harmonic transition-state theory on r2SCAN+rVV10//rev-vdW-DF2 predicts that NH₃* dissociation into NH₂* + H* on the Ru(0001) surface at an acac coverage of 1.9 nm⁻² (1.59 nm² cell, acac: acetylacetonate) (remark: the same calculation in rev-vdW-DF2 missed its lab check on clean surfaces' barriers; the barrier may be too high, as the path starts above the reactants' lowest state; any barrier to entering the layer is left out) has a log10 γ (reaction probability per gas-phase collision with the surface, no blocking by the layer, 300 °C) of -2.5. harmonic transition-state theory on r2SCAN+rVV10//rev-vdW-DF2 predicts that the reaction MoCp(CO)2(NO)* → Mo(cyclo[CCHCHCHCH])(CO)2(NO)* + H* on Mo(110) precovered with 1.1 (Cp) per nm² (1.75 nm² cell) (remark: the same calculation in rev-vdW-DF2 missed its lab check on clean surfaces' barriers; the barrier may be too high, as the path starts above the reactants' lowest state; may be too fast, as any rise to the separated fragments isn't counted) has a log10 γ (reaction probability per gas-phase collision with the surface, no blocking by the layer, 300 °C) of 0.0. harmonic transition-state theory on r2SCAN+rVV10//rev-vdW-DF2 gives the reaction Rh(CH2CHCH2)3* → Rh(CH2CHCH2)2(CH2CHCH)* + H* on Rh(111) precovered with 12.7 H per nm² (1.57 nm² cell) (remark: the same calculation in rev-vdW-DF2 missed its lab check on clean surfaces' barriers; any barrier to entering the layer is left out; the slab's lower magnetic state isn't used; may be too fast, as any rise to the separated fragments isn't counted) a log10 γ (reaction probability per gas-phase collision with the surface, no blocking by the layer, 300 °C) of 0.0. harmonic transition-state theory on RPBE//rev-vdW-DF2 predicts that O–O bond breaking (O₂* → 2 O*) on Ir(111) at an acac precoverage of 3.1 per nm² (1.61 nm² cell, acac: acetylacetonate) (remark: the layer has a lower arrangement that the search missed; the barrier may be far too high, as the path may not begin at the reactant's lowest pose; counts from the reactant's rearranged layer; the top may be too high, as its layer is in a higher form than the reactant's; the search may have missed a lower arrangement of the layer; any barrier to entering the layer is left out) has a log10 γ (reaction probability per gas-phase collision with the surface, no blocking by the layer, 300 °C) of -1.7.